DFT results

When the dissociation of adsorbed SiI2N(CH3)2 into adsorbed N(CH3)2 and SiI2 on the Si-terminated (112) surface of tetragonal WSi2 is calculated with harmonic transition-state theory on optB88-vdW//rev-vdW-DF2 (remark: the same calculation in rev-vdW-DF2 missed its lab check on barriers; a pose with a barely broken bond is lower), the log10 of the site-normalized backward rate constant in s⁻¹ at unit coverages, 300 °C is 9.9.
We ran harmonic transition-state theory on RPBE//rev-vdW-DF2 on the reaction Si3H8* → SiH3SiH2SiH2* + H* on Si-terminated Mo3Si(110) (remark: an adsorbate has partly split; it probably has a faster way to split) and found that its log10 of the site-normalized backward rate constant in s⁻¹ at unit coverages, 300 °C is 11.6.
We ran harmonic transition-state theory on optB88-vdW//rev-vdW-DF2 on Si transfer from adsorbed SiCH2CHCH2 to the Ni/Si-terminated NiSi(111) surface to give CH2CHCH2* and Si* (remark: the same calculation in rev-vdW-DF2 missed its lab check on barriers) and found that its log10 of the site-normalized backward rate constant in s⁻¹ at unit coverages, 300 °C is 4.5.
When SiH3CH3(a) → CH3(a) + SiH3(a) at the Si-terminated NiSi2(111) surface is calculated with harmonic transition-state theory on RPBE//rev-vdW-DF2, the log10 of the site-normalized backward rate constant in s⁻¹ at unit coverages, 300 °C is -9.2 and the log10 of the reactive sticking coefficient at 300 °C is -20.4.
We ran harmonic transition-state theory on r2SCAN+rVV10//rev-vdW-DF2 on the reaction AlHCl* → AlCl* + H* on Al/Ir-terminated IrAl(110) (remark: the same calculation in rev-vdW-DF2 missed its lab check on barriers) and found that its log10 of the site-normalized backward rate constant in s⁻¹ at unit coverages, 300 °C is 11.1.
We ran harmonic transition-state theory on RPBE//rev-vdW-DF2 on the reaction NH2* → NH* + H* on Si-terminated tetragonal MoSi2(112) precovered with 9.7 N per nm² (1.24 nm² cell) (remark: the surface itself rearranges; the layer rearranges into a lower form than its reference; the layer has a lower arrangement that the search missed; the barrier may be too high, as the path starts above the reactants' lowest state; may include a further rebuilding of the surface; the barrier may be too low, as DFT didn't follow the whole path) and found that its log10 of the site-normalized backward rate constant in s⁻¹ at unit coverages, 300 °C is -8.3.
When TiI4* + AlI3* -> AlI4* + TiI3* on Al-terminated Al3Ti (110) is calculated with harmonic transition-state theory on optB88-vdW//rev-vdW-DF2 (remark: the same calculation in rev-vdW-DF2 missed its lab check on barriers; a pose with a barely broken bond is lower; the program warned about an electronic state; close to its periodic image, so may depend on the cell's size; only an estimate, as no saddle converged; further bonds break past the saddle), the log10 of the site-normalized backward rate constant in s⁻¹ at unit coverages, 300 °C is 8.1.
When the dissociation of Ta(NH)Cl4* into TaNCl4* and H* on N-terminated ε-TaN(10-11) is calculated with harmonic transition-state theory on r2SCAN+rVV10//rev-vdW-DF2 (remark: the same calculation in rev-vdW-DF2 missed its lab check on barriers; the barrier may be far too high, as the path may not begin at the reactant's lowest pose), the log10 of the site-normalized backward rate constant in s⁻¹ at unit coverages, 300 °C is -2.4.